tetragonal ScMg4Pd5 in P4/mmm / r²SCAN / electrons per atom (filled shells, Sc 3d) 1.8 / band centre from the Fermi level (filled shells, Sc 3d) -2.65 eV / electrons per atom (filled shells, Pd 4d) 9.6 / band centre from the Fermi level (filled shells, Pd 4d) -3.41 eV
orthorhombic Ca2Rh5Si4 in Fmmm / r²SCAN / electrons per atom (filled shells, Rh 4d) 8.5 / band centre from the Fermi level (filled shells, Rh 4d) -3.22 eV / electrons per atom (filled shells, Si 3p) 2.8 / band centre from the Fermi level (filled shells, Si 3p) -4.07 eV